Calculated properties

[HSE06 on r2SCAN+rVV10 geometries] rock-salt AlN co-doped with 4.17 at.% Mg and 4.17 at.% Hf (cation basis), stress-free, one quasi-random Al44Mg2Hf2N48 cell (remark: the same calculation in r2SCAN+rVV10 missed its lab check): energy relative to the wurtzite phase = 259.6 meV per formula unit
[LAK on r2SCAN geometries] amorphous indium gallium zinc oxide with an atomic ratio of In:Ga:Zn = 1:1:2, O atom (bonded to 2 Ga and 1 Zn; 2.87 Å from the defect) at an O vacancy holding one H (charge +1; as H on metal; the missing O was bonded to 2 Ga and 1 Zn; nearest metals Ga at 1.8 Å, Ga at 2.1 Å, Ga at 3.2 Å, Zn at 3.4 Å and Zn at 3.4 Å) (remark: such values missed their lab check; a learned potential made the glass; includes a lasting rearrangement of the glass): ¹⁷O quadrupole coupling C_Q (eQV_zz/h) = -4.30 MHz
[optB88-vdW//rev-vdW-DF2] the reaction cyclo[C(CH2CH3)CH2CH2CH2CH]* → cyclo[C(CH2CH3)CH2CH2CHCH]* + H* on Ir(111) (remark: the same calculation in rev-vdW-DF2 missed its lab check): barrier height from the adsorbed reactant to the transition state = 0.53 eV, transition-state energy relative to the gas-phase reactant = -0.95 eV
[PBEsol] Mo at the coincidence interface of Ru(0001) with O-terminated α-quartz SiO2(0001), one solute atom per 0.82 nm², matched at 13:4 surface cells, rotated by 13.9°, SiO2 strained by -0.9% and -0.9% (remark: the same calculation in r2SCAN missed its lab check; an idealized interface, with no sites tried inside the SiO2; the fracture surfaces are metastable; the bare oxygen-rich face may have a lower form): Rice-Wang ΔW_sep per solute, solute retained on the cleaved Ru surface (< 0 embrittling) = 0.83 eV
[ωB97M-V//ωB97X-D3(BJ)] unimolecular decomposition of CuF(OH)(g) to Cu(OH)(g) and F(g) (remark: not checked against measurements; the double hybrid and the other functionals disagree): bond strength (BDE, 0 K) = 3.86 eV
[ωB97X-D3(BJ)] gaseous Ru(MeCp)(dmpd), name: (2,4-dimethylpentadienyl)(methylcyclopentadienyl)ruthenium: center-to-ligand d_min(Ru–C) = 2.135 Å, center-to-ligand d_max(Ru–C) = 2.229 Å, MeCp-Ru-dmpd angle = 174 degrees
[optB88-vdW//r2SCAN+rVV10] SiOCH, modeled as methylated amorphous SiO2 with 2.8 Si-CH3 and 1.4 OH per nm², reaction O-[C3H9Si]* + Ru(EtCp)(NC4H4) → O-Ru(NC4H4)* + [C3H9Si]EtCp (Ru(EtCp)(NC4H4) = (ethylcyclopentadienyl)(pyrrolyl)ruthenium) at a full inhibitor layer of (dimethylamino)trimethylsilane (bound by SiMe3(NMe2) + H* → SiC3H9* + C2H7N; 0.7 per nm²), 1.45 nm² cell (remark: not checked against measurements; one patch of a glass that a learned potential made; the slab may have a lower form): ΔE, separated reactants → adsorbed products = 1.86 eV, reaction energy from the separated reactants to the separated products = 3.47 eV
[r2SCAN+rVV10] Na2Si2O5 in the amorphous state, reaction Na-O + H2O → Na-OH + H-O of one molecule with one Na-O bond, at one 2.23 Å bond picked as typical, with the attacked Na bonded to 5 O, and the leaving O to 1 Si and 3 Na at angles of 97°, 97° and 134° to the bond, before the molecule comes (remark: a learned potential made the glass): attacked-Na Bader charge = 0.88 e, q_Bader(leaving O) = -1.62 e
[rev-vdW-DF2] hydroxylated α-Al2O3(0001), with 15.3 bridging OH per nm², ordered monolayer of the silanetriol C8H20O3Si (O-H* + R-Si(OH)3 → O-Si(OH)2R* + H2O, R = octyl), 3.41 molecules per nm², 2 per cell (remark: this kind of calculation missed its lab check; the silanes aren't cross-linked): molecular layer thickness, taken as the vertical distance from the uncoated surface's top atom to the layer's top atom, H not counted = 9.3 Å
[HSE06 on r2SCAN geometries] amorphous indium gallium zinc oxide with an atomic ratio of In:Ga:Zn = 2:1:3, O atom (bonded to 3 In and 1 Zn; 3.64 Å from the defect) at an O vacancy (charge 0; the missing O was bonded to 1 In, 2 Ga and 1 Zn; nearest metals Ga at 1.5 Å, In at 1.9 Å, Zn at 2.0 Å, Ga at 2.4 Å and In at 3.2 Å) (remark: such values missed their lab check; a learned potential made the glass): ¹⁷O quadrupole coupling C_Q (eQV_zz/h) = 3.10 MHz
[LAK on r2SCAN geometries] amorphous In-Zn oxide (In:Zn = 1:5), O atom (bonded to 5 Zn; 3.61 Å from the defect) at interstitial H (charge -1; as a hydroxyl; nearest metals In at 2.3 Å, Zn at 2.4 Å, Zn at 2.5 Å, Zn at 2.5 Å and Zn at 2.6 Å) (remark: such values missed their lab check; a learned potential made the glass; metals trap two of the electrons, and in HSE06 such forms are almost never as stable as charge +1; the sign means little, as η is near 1): ¹⁷O quadrupole coupling C_Q (eQV_zz/h) = -0.97 MHz
[CCSD(T)//ωB97X-D3(BJ)] gaseous AlH2(OH), name: dihydrido(hydroxo)aluminium (remark: not checked against measurements; the ion is at best metastable): EA_ad = 0.05 eV, vertical electron detachment energy of the anion = 0.77 eV
[DD-r2SCAN] InGaZnO4 (P2/m), N on O's site next to a vacancy of In, with its cations ordered, in its lowest form at each charge (remark: the supercell may bias an open shell's anisotropy; not checked against measurements): minimum principal component of the elastic dipole tensor for q = 0 (positive = expansive) = -0.9 eV, second-largest principal component of the elastic dipole tensor for charge state 0 (positive if the defect expands the lattice) = 5.7 eV, largest principal value of the elastic dipole tensor in charge state 0 (positive for lattice expansion) = 15.3 eV
[r2SCAN] a-Al2O3 between two Mo(110) contacts (6.2 extra O/nm²), Mo atom (bonded to 1 O at 2.14 Å, 8 Mo at 2.64 to 3.17 Å and 1 Nb at 3.13 Å; bonded to the added Nb; in the electrode's outer plane) at Nb on Al's site (2.1 Å into the amorphous Al2O3 from the electrode's outer plane) in a stack (remark: one small model of the interface; the stack has a lower, rebuilt form): Bader charge on Mo in the ground state = 0.24 e
[ωB97M-V/SMD//B3LYP-D4 with no outer waters] [GeCl6]²⁻ dissolved in water, octahedral, singlet: germanium–chlorine Wiberg bond order (WBO) = 0.61
[r2SCAN-D4//ωB97X-D3(BJ)] gaseous In(OMe)3, name: trimethoxoindium (remark: not checked against measurements): vertical ionization energy = 8.93 eV, adiabatic ionization potential = 8.68 eV, vertical electron affinity = 0.45 eV, EA_ad = 1.66 eV, vertical electron detachment energy of the anion = 2.56 eV
[ωB97M-V//ωB97X-D3(BJ)] gaseous Mo(cod)(CO), name: carbonyl(1,5-cyclooctadiene)molybdenum: molybdenum 4d content of the orbital containing the added electron in the relaxed negative ion = 77 %, carbon 2p content of the orbital containing the added electron in the relaxed negative ion = 13 %, root-mean-square radius of the excess electron's orbital at the optimized anion geometry = 1.6 Å
[ωB97M-V/C-PCM//B3LYP-D4] aqueous-phase reaction of HF with SiH3–NHSiH3 (hydrogen-rich nitride or polysilazane cluster model) that breaks the Si–N bond, 3 further explicit waters, etchant at 1 mol/L, associative path (remark: this method missed its lab check): G(reactant complex) − G(separated reactants) at 25 °C = 33.8 kJ/mol, free energy of the Si–F bond-forming transition state TS1 relative to the isolated reactants at 25 °C = 65.6 kJ/mol, relative Gibbs energy of the intermediate adduct (25 °C, separated reactants taken as zero) = -18.2 kJ/mol, ΔG of TS2 vs. separated reactants (Si–N cleavage, 25 °C) = -3.9 kJ/mol, relative Gibbs energy of the post-reaction complex (25 °C, separated reactants as zero) = -14.8 kJ/mol
[r2SCAN] an O vacancy in amorphous In-Ga-Zn oxide (In:Ga:Zn = 2:1:2), 161-atom sample no. 3 (remark: a learned potential made the glass; not checked against measurements): percolation threshold energy for long-range hopping above the most stable site, charge state +2 = 1.26 eV
[r2SCAN] amorphous indium gallium zinc oxide with an atomic ratio of In:Ga:Zn = 5:1:3, O atom (neighbours Zn at 1.99 Å (which has 4 O), In at 2.18 Å (6 O), In at 2.20 Å (5 O), In at 2.20 Å (5 O); 2.79 Å from the defect) at an O vacancy holding one H (charge +1; as H on metal; the missing O was bonded to 3 In and 1 Zn; nearest metals Zn at 1.8 Å, In at 2.2 Å, In at 2.3 Å, In at 2.5 Å and In at 3.6 Å) (remark: not checked against measurements; a learned potential made the glass; without the cell's charged background, about 0.2 eV higher per unit of positive charge; with the core hole its sign may differ): initial-state oxygen 1s core-electron binding energy minus its mean value in the film without defects = -0.01 eV, defect-induced initial-state shift in the O 1s binding energy of the same atom = 0.50 eV
[HSE06 on r2SCAN geometries] a-Ga-Zn-O (cation ratio Ga:Zn = 1:1), O atom (bonded to 2 Ga and 2 Zn at 1.84 to 2.46 Å), defect-free, quenched sample 1 (remark: such values missed their lab check; a learned potential made the glass; the sign means little, as η is near 1): ¹⁷O quadrupole coupling C_Q (eQV_zz/h) = -2.23 MHz
[HSE06] one added water molecule (whole or as two hydroxyls) in amorphous In-Zn oxide (In:Zn = 1:3), at a site beside a void where it rests at charge 0 as two hydroxyls, with O bonded to Zn at 1.95 Å, Zn at 2.09 Å, Zn at 2.13 Å, and O bonded to Zn at 2.01 Å, In at 2.19 Å, Zn at 2.46 Å, Fermi level at the conduction band minimum, against water vapour (remark: a learned potential made the glass; not checked against measurements, and a related check on crystals missed; without dispersion; one site in one model; includes a lasting rearrangement of the glass): E_f (q = 0) = -0.54 eV
[ωB97M-V/SMD//B3LYP-D4 with 12 explicit outer waters plus a DLPNO-CCSD(T) correction found without them] protolytic equilibrium [Si(C2HO4)(OH)3(H2O)] ⇌ H⁺ + [Si(C2O4)(OH)3]⁻ + H2O in aqueous medium, ligand, in any protonation state: oxalate (remark: the same calculation in ωB97M-V/SMD missed its lab check; the method's mean absolute error on like measurements is 1.9 log units): acid dissociation exponent at 25 °C = -2.7
[a mean-field microkinetic model on rev-vdW-DF2 (worse than guessing on published processes)] thermal ALD of NiSi2 on Si-terminated NiSi2(111) from NiCp(NO), then SiH4, then H2, doses: 10 Pa for 2 s then 100 Pa for 10 s then 100 Pa for 10 s, with 5 s purges (remark: this model missed its lab check; growth from the precursor alone may be false; the model has no sink for the precursor's carbon, so any that stays limits growth; saturation is unsure, as dense layers rebuild the surface; no growth of NiSi2, with solid SiO2 favoured; that may be false, as this functional puts deposition too far uphill): net GPC (Ni, 300 °C) = 0.00 atoms/nm², net GPC (Si, 300 °C) = 0.0063 atoms/nm², net GPC (Ni, 400 °C) = 0.025 atoms/nm², net GPC (Si, 400 °C) = 0.051 atoms/nm²
[PW6B95-D3(BJ) on a saddle from the learned potential OrbMol-v2] gas-phase oxidative addition IrCp(CO) + NH3 → IrH(NH2)Cp(CO) (remark: not checked against measurements; DFT didn't confirm this saddle; strong spin-orbit coupling is left out): transition-state electronic energy relative to the separated reactants (triplet path) = 152.2 kJ/mol
[rev-vdW-DF2//r2SCAN+rVV10] bare W(110) surface, reaction MoCl5 → MoCl4* + Cl* at a full inhibitor layer of methanethiol (bound by MeSH → CH3S* + ½ H2; 8.1 per nm²), less one molecule per cell,, 1.48 nm² cell (remark: not checked against measurements; the reference layer relaxed to a lower form): transition-state level, with the zero of energy at the separated reactants = -0.74 eV, ΔE_TS, inhibited minus uninhibited surface, each at its best site = 5.40 eV
[r2SCAN] monoclinic zirconium oxide (P2_1/c), substitutional Hf on the Zr site adjacent to a H interstitial (Hf_Zr–H_i), charge +1, C1 symmetry, atom: the defect's H, with 1 O and 1 Hf as neighbours: ω_E (stiffest axis, all other atoms clamped) = 3412 1/cm, middle principal Einstein frequency of the atom with the rest of the lattice held fixed = 903 1/cm, ν̃_E (softest axis, all other atoms fixed) = 728 1/cm
[PBEsol] w-Al0.75Sc0.25N:La with La at 4.17% of cation sites, stress-free, one quasi-random Al34Sc12La2N48 cell: open-circuit LA velocity along c, v_L^D = 8.62 km/s
[r2SCAN+rVV10] wurtzite AlN with Zn on 16.7% of the cation sites and Zr on 16.7% of the cation sites, (0001) film at +2% biaxial strain, one quasi-random Al32Zn8Zr8N48 cell, single domain (remark: not checked against measurements): piezoelectric stress constant e33 = 2.65 C m⁻², piezoelectric stress constant e31 = -0.55 C m⁻², piezoelectric stress constant e15 = -0.18 C m⁻², effective e31 of a clamped film = -1.94 C m⁻²
[ωB97M-V//r2SCAN+rVV10 with a CCSD(T) cluster correction] otherwise H-passivated Si(110) surface, reaction Si2H5* → SiH* + SiH4(g) (elimination from an adsorbed fragment; the group's SiH3 leaves with one of its own H atoms) at two bonded surface atoms (Si-Si2H5 and Si-H), 1.25 nm² cell (remark: not checked against measurements; no saddle was found): activation energy barrier (E_a) = 2.28 eV
[HSE06 ΔSCF on r2SCAN geometries] beta-gallia (C2/m), substitutional Be on the Ga site (BeGa), charge -1, on the Ga site with 4 O at 1.84 to 1.87 Å, atom: O with 1 Be at 1.68 Å and 2 Ga at 1.92 Å, 1.7 Å from the defect (remark: such values missed their lab check): O 1s XPS chemical shift vs. the equivalent site in the defect-free crystal = -0.96 eV, O 1s core-level binding energy shift relative to the average over O sites in the perfect crystal = -1.19 eV
[detailed balance with unit sticking on r2SCAN+rVV10//rev-vdW-DF2] surface-bound MoOBr4 on silicon-terminated tetragonal MoSi2(112) (remark: the same calculation in rev-vdW-DF2 missed its lab check on binding energies; the surface itself rearranges; some starts fell apart, so it may be short-lived): base-10 logarithm of the desorption rate constant in s⁻¹ at 200 °C = -24.1, base-10 logarithm of the desorption rate constant in s⁻¹ at 300 °C = -16.9, base-10 logarithm of the desorption rate constant in s⁻¹ at 400 °C = -11.8